First-principles data

Crystal  Case  Functional  Remark  log10 of the forward rate constant in s⁻¹ at 200 °C  log10 of the forward rate constant in s⁻¹ at 300 °C  log10 of the forward rate constant in s⁻¹ at 400 °C
reaction Rh(EtCp)(chd)* → Rh(EtCp)* + chd* on Rh(111) precovered with 7.6 O per nm²  1.57 nm² cell, chd: 1,3-cyclohexadiene  harmonic transition-state theory on rev-vdW-DF2  this method missed its lab check on clean surfaces' barriers; the layer rearranges into a lower form than its reference; includes a transfer of charge that depends on the cell, and is probably overstated; the layer has a lower arrangement that the search missed; counts from the reactant's rearranged layer; the top may be too high, as its layer is in a higher form than the reactant's; the search may have missed a lower arrangement of the layer; DFT didn't follow the whole path; may be too fast, as any rise to the separated fragments isn't counted  2.4  4.1  5.3
loss of one H atom from adsorbed IrH(CO)₄ to the Ir(111) surface, leaving Ir(CO)₄* and H*, at a CO precoverage of 5.8 per nm²  simulation cell of 1.03 nm² in the surface plane  harmonic transition-state theory on optB88-vdW//rev-vdW-DF2  the same calculation in rev-vdW-DF2 missed its lab check on clean surfaces' barriers; the layer rearranges into a higher form than its reference, and a lower one may exist; an adsorbed state may be short-lived; it may split as it lands; only an estimate, as no saddle converged; may be too fast, as any rise to the separated fragments isn't counted  11.7  12.0  12.2